DFT results

[r2SCAN meta-GGA] Mg3ScB8 (space group P6/mmm, No. 191): phonon-limited resistivity at 300 K along the best direction in r2SCAN = 7.66 μΩ cm
[r2SCAN meta-GGA] NbTiDyCaO4N2 (space group Pc, No. 7) (remark: 4f moments left out): magnetic moment = 0.0 μB per atom